Si(110)/SiO<sub>2</sub>/HfO<sub>2</sub> system, Si dangling bond (backed by three Si, a centre of the Pb family) near the interface, 0.9 Å into the Si from interface 1, the upper (110) face of Si against SiO2, total charge 0, reaction: Si• + H2 → Si-H + H by LC-ωPBE (remark: one path at one site in one model; the same calculation in HSE06 missed its lab check) -> ΔE<sub>rxn</sub> (separated reactants → separated products) 1.40 eV
Si dangling bond back-bonded to three O atoms near the SiO<sub>2</sub>/Si(110) interface, 4.3 Å into the amorphous SiO2 from interface 2, total charge 0, reaction: Si• + HCl → Si-Cl + H by HISS (remark: one path at one site in one model; not checked against measurements) -> ΔE<sub>rxn</sub> (separated reactants → separated products) -0.27 eV